Simulation summary

Compound & Case & Functional & Remark & Initial-state In 1s core-level shift (CLS) from the mean In binding energy in the defect-free film [eV] & In 1s binding energy shift without final-state effects, relative to the same atom in the absence of the defect [eV] \\
\hline
amorphous indium gallium zinc oxide with an atomic ratio of In:Ga:Zn = 4:1:1 & In atom (bonded to 5 O; 1.79 Å from the defect) at an O vacancy with one H 3.5 Å away (charge -1; as H on metal; the missing O was bonded to 2 In and 1 Ga; the metals nearest to the vacant site are In at 1.7 Å, In at 1.8 Å, In at 2.1 Å, In at 3.0 Å and In at 3.6 Å) & r2SCAN & not checked against measurements; a learned potential made the glass; it may ionize in a larger cell; metals trap two of the electrons, and in HSE06 such forms are almost never as stable as charge +1; without the cell's charged background, about 0.2 eV higher per unit of positive charge; with the core hole its sign may differ & 0.24 & 0.39 \\